crystal & case & method & nearest-neighbour distance d$_{NN}$ of Li (neighbour: Sb), charge -1 [Å] & distance of the Li atom from the lattice site, charge -1 [Å] \\
\hline
aluminium antimonide & Li$_{\mathrm{Al}}$ center & DD-RSH-CAM & 2.59 & 0.14 \\